DFT results

transition-state theory on RPBE with r²SCAN+rVV10's prefactor predicts that a single titanium adatom at a close-packed step of Cu(100) (remark: the same calculation in r2SCAN+rVV10 missed its lab check on barriers) has a hopping rate per path along the step edge, at its foot, at 25 °C of 1.4e+08 s⁻¹, a hopping rate per path along the step edge, at its foot, at 100 °C of 1e+09 s⁻¹, a hopping rate per path along the step edge, at its foot, at 250 °C of 9.9e+09 s⁻¹ and a hopping rate per path along the step edge, at its foot, at 400 °C of 3.5e+10 s⁻¹.
transition-state theory on r²SCAN+rVV10 predicts that a single Ir adatom at an A step (with a square microfacet), with Sn in every second site of its edge, of Ir(111) (remark: this method missed its lab check on barriers; the adatom is metastable, as it's lower once it enters or rearranges the surface; the added element's arrangement is assumed) has a hopping rate per path along the step edge, at its foot, at 25 °C of 2.6e-08 s⁻¹, a hopping rate per path along the step edge, at its foot, at 100 °C of 0.00030 s⁻¹, a hopping rate per path along the step edge, at its foot, at 250 °C of 12 s⁻¹ and a hopping rate per path along the step edge, at its foot, at 400 °C of 4600 s⁻¹.
transition-state theory on RPBE with r²SCAN+rVV10's prefactor gives a single titanium adatom at a close-packed step of Mo(110) (remark: the same calculation in r2SCAN+rVV10 missed its lab check on barriers) a hopping rate per path along the step edge, at its foot, at 25 °C of 73000 s⁻¹, a hopping rate per path along the step edge, at its foot, at 100 °C of 2.5e+06 s⁻¹, a hopping rate per path along the step edge, at its foot, at 250 °C of 1.4e+08 s⁻¹ and a hopping rate per path along the step edge, at its foot, at 400 °C of 1.3e+09 s⁻¹.
transition-state theory on r²SCAN+rVV10 with PBEsol's prefactor gives one adsorbed Rh atom at an A-type step (square microfacet) of Rh(111) with an alternating Rh–Sb step edge (remark: this method missed its lab check on barriers; the adatom is metastable, as it's lower once it enters or rearranges the surface; the slab's magnetism may be an artefact; the added element's arrangement is assumed) a hopping rate per path along the step edge, at its foot, at 25 °C of 92 s⁻¹, a hopping rate per path along the step edge, at its foot, at 100 °C of 13000 s⁻¹, a hopping rate per path along the step edge, at its foot, at 250 °C of 3.5e+06 s⁻¹ and a hopping rate per path along the step edge, at its foot, at 400 °C of 8e+07 s⁻¹.
transition-state theory on r²SCAN+rVV10 with PBEsol's prefactor gives an isolated Ir atom adsorbed at the B-type ledge of Ru(0001) (triangular microfacet geometry) (remark: this method missed its lab check on barriers; the slab's magnetism may be an artefact) a hopping rate per path along the step edge, at its foot, at 25 °C of 0.017 s⁻¹, a hopping rate per path along the step edge, at its foot, at 100 °C of 11 s⁻¹, a hopping rate per path along the step edge, at its foot, at 250 °C of 16000 s⁻¹ and a hopping rate per path along the step edge, at its foot, at 400 °C of 880000 s⁻¹.